DFT results

crystal, symmetry, case, method, result
W2Ru3Ir3, Amm2, -, SCAN+rVV10, DOS near E_F (about ±0.2 eV) 0.452 states/eV per atom
cesium zinc bismuth arsenide (CsZn₄BiAs₂), P4/mmm, external pressure of 1.5 GPa, PET-OMAD-S (machine-learned potential), average volume per atom 23.4 Å³/atom